Calculated properties

## α-cristobalite SiO2(101) with 4.9 single silanols per nm², band of the bend of CH bonded to two C and Ir (the 4th highest in wavenumber of 8 such; one mode per cell) at the reacting site after the step O-H* + Ir(EtCp)(cod) → O-Ir(cod)* + EtCpH (cod = 1,5-cyclooctadiene), 1.6 nm² cell
rev-vdW-DF2 results
remark: not checked against measurements; the product may have lower forms
IR intensity per cell with the field normal to the surface: 7.8 km/mol